Calculated properties

| Compound | Theory | Remark | Result |
|---|---|---|---|
| 4H SiC(10-10)/hexagonal BaAgSb(10-10) interface | r2SCAN+rVV10 | - | work of separation W_sep 0.920 J m⁻²; closest atomic contact across the interface 2.30 Å; interface dipole potential step ΔV 0.711 eV |
| cubic MgO(100)/tetragonal SnO2(110) interface | r2SCAN+rVV10 | - | work of separation W_sep 1.16 J m⁻²; closest atomic contact across the interface 1.98 Å; interface dipole potential step ΔV -1.93 eV |
| cubic VN(100)/orthorhombic Mg2PN3(100) interface | r2SCAN+rVV10 | this method failed a lab check: work of separation | work of separation W_sep 0.896 J m⁻² |
| tetragonal CuAl2(101)/orthorhombic NiSi(111) interface | r2SCAN+rVV10 | - | work of separation W_sep 3.11 J m⁻²; closest atomic contact across the interface 2.27 Å; work function of CuAl2 minus that of NiSi 0.222 eV |